crystal; space group; case; functional; calculated direct band gap [eV]; expt.
TiO₂; P3₁21; +1% strain applied along the [112̄0] axis; AM05; 3.466; unstrained TiO2 (anatase, I41/amd): smallest direct gap = 3.5 eV
InZnSiN3; Cc; +2.4% biaxial strain in the (001) plane; HSE06@PBE; 3.028; -
Zn₂PbSeTe₂; Cm; -; HSE06@PBE; 1.383; -
SbNbC₂; -; isolated sheet, cell parameters taken from SbVC₂; HSEsol; 1.906; -
ordered SrS₀.₂₅Se₀.₇₅; R3̄m; -; GGA-PBE; 2.785; -
NbNa₂NO₆; R32; at p = 2.5 GPa; HSE06@PBE; 3.846; -
ordered Sc₀.₇₅Al₀.₂₅N; Cmmm; -; GW (G0W0 from PBE); 0.984; -
K2NiF4-type ZrBa₂S₄; -; -; HSE06@PBE; 1.886; -
ScSbSeTe₂; -; isolated sheet, in-plane ε_xx = ε_yy = -2.4%; revPBE; 1.053; -
ordered PbS₀.₈₇₅Se₀.₁₂₅; P2/m; ε_biax = -1.5% in the (001) plane; r²SCAN; 0.450; -
cubic TiCaO₃; -; -; GW (G0W0 from LDA); 4.026; TiCaO3 (orthorhombic perovskite, Pnma): smallest direct gap = 3.5 eV (Gamma-Gamma, approximate)
PtTiSi; F4̄3m; -; PBE0; 3.403; -